quartz (silicon dioxide) (space group P3221, #154), Cu_i-Sn_Si pair, charge +2, spin 1/2, about C1 symmetry, nucleus: Cu with 4 O at 1.87 to 2.22 Å, part of the defect and with the most spin
functional: PBEsol on HSE06 geometries
remark: not checked against measurements
CQ(⁶³Cu): -51.7 MHz